Calculated properties

## B<sub>2</sub>CCo<sub>2</sub>Gd [#139], (100) surface plane, 3.5 Å film
PBEsol+DMFT results
largest paramagnetic-state d-shell local moment at long times: 0.341 Bohr magnetons
largest instantaneous d-shell magnetic moment: 1.449 Bohr magnetons
m*/m<sub>band</sub>: 1.535

## FeIr<sub>2</sub>Pt [#119], (100) surface plane, 3.8 Å film
PBEsol+DMFT results
largest paramagnetic-state d-shell local moment at long times: 2.819 Bohr magnetons
largest instantaneous d-shell magnetic moment: 2.970 Bohr magnetons

## potassium chromium disulfide [#164]
PBEsol+DMFT results
largest paramagnetic-state d-shell local moment at long times: 3.142 Bohr magnetons
largest instantaneous d-shell magnetic moment: 3.343 Bohr magnetons

## CrGaMg<sub>14</sub> [#187], neutral magnesium monovacancy (VMg) (next to 2 Ga and 10 Mg), 32-atom cell
PBEsol+DMFT results
largest paramagnetic-state d-shell local moment at long times: 4.088 Bohr magnetons
largest instantaneous d-shell magnetic moment: 4.177 Bohr magnetons

## Au<sub>3</sub>Cr [#139], neutral gold monovacancy (VAu) (site 2 of 3), 32-atom cell
PBEsol+DMFT results
largest paramagnetic-state d-shell local moment at long times: 4.478 Bohr magnetons
largest instantaneous d-shell magnetic moment: 4.542 Bohr magnetons

## CrInO<sub>3</sub> [#148]
PBEsol+DMFT results
largest paramagnetic-state d-shell local moment at long times: 2.931 Bohr magnetons
largest instantaneous d-shell magnetic moment: 3.066 Bohr magnetons

## Cu<sub>8</sub>Ni [#139]
PBEsol+DMFT results
largest paramagnetic-state d-shell local moment at long times: 0.098 Bohr magnetons
largest instantaneous d-shell magnetic moment: 0.959 Bohr magnetons
m*/m<sub>band</sub>: 1.161

## Fe2MnSnN [P4/mmm], Co substituting for Fe, 1 in 12
PBEsol+DMFT results
largest paramagnetic-state d-shell local moment at long times: 1.756 Bohr magnetons
largest instantaneous d-shell magnetic moment: 2.533 Bohr magnetons

## Co<sub>3</sub>Ni<sub>2</sub> [#166]
PBEsol+DMFT results
largest paramagnetic-state d-shell local moment at long times: 0.756 Bohr magnetons
largest instantaneous d-shell magnetic moment: 1.615 Bohr magnetons
m*/m<sub>band</sub>: 2.107

## Cu<sub>3</sub>Rh<sub>3</sub>S<sub>8</sub> [#166], neutral sulfur monovacancy (VS) (next to 2 Cu and 2 Rh), 28-atom cell
PBEsol+DMFT results
largest paramagnetic-state d-shell local moment at long times: 0.069 Bohr magnetons
largest instantaneous d-shell magnetic moment: 1.219 Bohr magnetons

## DyInPd<sub>2</sub> [#225]
PBEsol+DMFT results
largest paramagnetic-state d-shell local moment at long times: 0.000 Bohr magnetons
largest instantaneous d-shell magnetic moment: 0.730 Bohr magnetons
m*/m<sub>band</sub>: 1.010

## VMoO5 [Cm]
PBEsol+DMFT results
largest paramagnetic-state d-shell local moment at long times: 0.323 Bohr magnetons
largest instantaneous d-shell magnetic moment: 1.559 Bohr magnetons
m*/m<sub>band</sub>: 1.604

## niobium monophosphide [#11]
PBEsol+DMFT results
largest paramagnetic-state d-shell local moment at long times: 0.095 Bohr magnetons
largest instantaneous d-shell magnetic moment: 1.714 Bohr magnetons
m*/m<sub>band</sub>: 1.083

## pyroxene Ge<sub>2</sub>MnNaO<sub>6</sub>
PBEsol+DMFT results
largest paramagnetic-state d-shell local moment at long times: 3.908 Bohr magnetons
largest instantaneous d-shell magnetic moment: 3.982 Bohr magnetons

## FeGeHf [#139], (100) surface plane, 3.7 Å film
PBEsol+DMFT results
largest paramagnetic-state d-shell local moment at long times: 1.106 Bohr magnetons
largest instantaneous d-shell magnetic moment: 2.025 Bohr magnetons
m*/m<sub>band</sub>: 1.932

## Fe<sub>2</sub>Ge<sub>2</sub>Y [#139]
PBEsol+DMFT results
largest paramagnetic-state d-shell local moment at long times: 0.626 Bohr magnetons
largest instantaneous d-shell magnetic moment: 1.836 Bohr magnetons